Computed values

HfPtSe3Te in Cm, sheet, 1 layer / r2SCAN+D3(BJ) (remark: doubtful) / work function: 4.69 eV
(100) tetragonal MnPdSrGe2 surface in I-4m2, No. 119, 4.3 Å slab / HSE / work function: 3.38 eV
Fe2Ti4As3, (010) surface slab, film thickness ca. 11 Å, Miller–Bravais indices {10-10} in the hexagonal parent, Hf substitution at the outermost Ti positions / GGA-PBEsol / work function: 3.89 eV
(110) tetragonal Cu3Au5 surface in P4/mmm, No. 123, 10.0 Å slab / v2-sregTM / work function: 4.89 eV
(100) tetragonal SnRhSr surface in P4/nmm, No. 129, 13.4 Å slab / HSEsol / work function: 3.20 eV
Ti2CrAg in P4/mmm, (110) surface, 8.5 Å film / GGA-PBEsol / work function: 4.29 eV
(110) tetragonal Sn2NiRuTa2 surface in I-42d, No. 122, 8.6 Å slab / GGA-PBEsol / work function: 4.47 eV
(100) tetragonal CuAg2Au5 surface in I4/mmm, No. 139, 8.0 Å slab / HSE (remark: doubtful) / work function: 4.52 eV
Zr2TaFe, (110) film, about 9 Å thick / GGA-PBEsol / work function: 3.97 eV
(110) tetragonal Cu4Pt5Mo surface in P4/mmm, No. 123, 3.9 Å slab / vdW-DF-cx / work function: 5.26 eV
Ti3Ru3Ni2Al2 in Amm2, (010) surface, 8.3 Å film / WC / work function: 4.24 eV
(100) orthorhombic Mn2LaSiN surface in Cmcm, No. 63, 7.6 Å slab / HSE (remark: not the ground state; doubtful) / work function: 3.33 eV